DFT results

In2Au3Pd2Ni2 [P-1], P-1-ordered, unlike-pair fraction 43% by r2SCAN+rVV10 (remark: doubtful: it includes the strain energy of another functional's geometry) => energy of formation -0.2 eV/atom
ordered InP0.2Sb0.8 [R3m] by revTPSS => energy of formation 0.0 eV/atom
ZrAuIn [P-42m] by r2SCAN meta-GGA => energy of formation -0.4 eV/atom
SnAl2S [I-42d] by r2SCAN meta-GGA => energy of formation -0.4 eV/atom